Computed values

HSE06 on r2SCAN geometries run on Si3Ge (P-4m2) with Te on 3.12% of the Ge sites (3.8×10²⁰ cm⁻³), ordered alloy, periodic array of neutral dopants, at the undoped r2SCAN lattice, no spin-orbit coupling (remark: this method missed its lab check) finished: computed ΔE_g on doping (host-like band edges) = -0.282 eV